First-principles data

r²SCAN run on TaN (P-6m2), F trapped at a vacancy of Ta, F next to 2 Ta and 4 N finished: vibrational energy ħω of F in the fixed host (lowest of three modes) = 47 meV, vibrational energy ħω of F in the fixed host (middle of three modes) = 59 meV, vibrational energy ħω of F in the fixed host (highest of three modes) = 81 meV